Calculated properties

r2SCAN predicts that As substituting for Si at the Σ3 (111)[1-10] symmetric tilt grain boundary in diamond-cubic Si (charge number 0, interfacial solute concentration of one atom per 1.16 nm^2) (remark: not checked against measurements; a carrier is delocalized, so it depends on the cell's size) has a segregation energy at the most stable site, relative to a substitutional site in bulk Si (negative = favorable segregation) of -0.04 eV.